When Hf₁₂STe₃ (P1) (+3.6% biaxial strain parallel to (001), zero out-of-plane strain) is calculated with HSE06 hybrid DFT, the DOS within ~0.4 eV of EF is 0.483 states/eV per atom.

We ran GGA-PBEsol on AgB₂Ba₂S₆ (C2/m) and found that its DOS within ~0.4 eV of EF is 0.144 states/eV per atom.

When L12 FePd₃ (alternating spin-up and spin-down (110) planes) is calculated with r2SCAN meta-GGA, the DOS within ~0.4 eV of EF is 0.876 states/eV per atom, the maximum site-projected spin moment is 3.564 Bohr magnetons and the total energy with respect to the ferromagnetically initialised solution is 101.5 meV per Fe atom. Measurements on FePd3 (Cu3Au type, Pm-3m) find an ordered moment of 2.73 μB (for Fe, 300 K, neutron diffraction and magnetization).

We ran HSE12s on Fe₂Pu (P6₃/mmc) (remark: doubtful: the cells may be in different spin or electronic states, so their differences needn't come from the stated change) and found that its DOS within ~0.4 eV of EF is 0.791 states/eV per atom.

We ran r2SCAN meta-GGA on C₆CrSi₄Zr (Pmm2) (-2% [001] uniaxial strain) and found that its DOS within ~0.4 eV of EF is 0.139 states/eV per atom, its degree of spin polarisation around EF is 58.25 %, its maximum site-projected spin moment is 2.103 Bohr magnetons, its E(ε) − E(0) is 3.609 meV/atom and its axial stress under uniaxial loading (tensile positive) is -4.937 GPa.

When Ag₃GeS₄ (Pmn2₁) (+2% [001] uniaxial strain) is calculated with GGA-PBEsol, the DOS within ~0.4 eV of EF is 0.549 states/eV per atom, the E(ε) − E(0) is 1.821 meV/atom and the axial stress under uniaxial loading (tensile positive) is 1.410 GPa.

When ReSe₇TeW₃ (P3m1) is calculated with rVV10, the DOS within ~0.4 eV of EF is 0.215 states/eV per atom, the Hill shear modulus is 30.32 GPa, the VRH-averaged elastic modulus E is 75.25 GPa, the c11 is 151.9 GPa, the c12 is 28.85 GPa and the c13 is 18.16 GPa.

We ran GGA-PBEsol on Pt9LiAg2 (P-3m1) (+0.8% biaxial strain in the (0001) plane) and found that its DOS within ~0.4 eV of EF is 0.798 states/eV per atom, its E(ε) − E(0) is 2.037 meV/atom and its average in-plane stress (tensile positive) is 2.893 GPa.

We ran r2SCAN meta-GGA on B₂CNi₂U (I4/mmm) (+0.75% [110] uniaxial strain) and found that its DOS within ~0.4 eV of EF is 0.742 states/eV per atom, its degree of spin polarisation around EF is 3.26 % and its maximum site-projected spin moment is 1.771 Bohr magnetons.

We ran rev-vdW-DF2 on S₅Se₃Ti₂V₂ (Pm) (lattice parameters set to V₂Sn₂S₅Se₃ values) and found that its DOS within ~0.4 eV of EF is 0.612 states/eV per atom, its degree of spin polarisation around EF is 65.39 % and its maximum site-projected spin moment is 1.131 Bohr magnetons.

When Pd8Sn3 (C2/m) is calculated with r2SCAN meta-GGA, the DOS within ~0.4 eV of EF is 0.391 states/eV per atom, the Hill shear modulus is 37.48 GPa, the VRH-averaged elastic modulus E is 104.2 GPa, the polycrystalline Poisson's ratio ν (Hill average) is 0.391, the polycrystalline longitudinal sound velocity is 4.318 km s⁻¹ and the shear sound speed (polycrystalline) is 1.827 km s⁻¹.

We ran HSE06+D3(BJ) on silicon diselenide (SiSe₂) (Pa-3) and found that its DOS within ~0.4 eV of EF is 0.245 states/eV per atom.

We ran TM on CGaLaScY (Pmmm) (under biaxial strain of +1.6% in the (001) plane) and found that its DOS within ~0.4 eV of EF is 0.542 states/eV per atom.

We ran r2SCAN meta-GGA on Al₂In₅N₃Sb₄ (R3m) (remark: doubtful) and found that its DOS within ~0.4 eV of EF is 0.124 states/eV per atom.

When CoIr₅ (C2/m) (ferromagnetic alignment) is calculated with rev-vdW-DF2, the DOS within ~0.4 eV of EF is 1.194 states/eV per atom, the degree of spin polarisation around EF is 1.45 % and the maximum site-projected spin moment is 0.822 Bohr magnetons.

We ran r2SCAN meta-GGA on Se₄V₃ (P-1) (+2.25% [100] uniaxial strain) (remark: doubtful) and found that its DOS within ~0.4 eV of EF is 0.532 states/eV per atom and its maximum site-projected spin moment is 2.036 Bohr magnetons.